First-principles data

Si at the Σ3 (111)[1-10] symmetric tilt grain boundary in fcc Rh, one solute atom per 0.75 nm²; r²SCAN (remark: not checked against measurements; the host has moments that may be an artifact); ΔE_seg,FS from substitutional bulk Rh, minimum-energy site on either fracture surface, negative if bound: -0.55 eV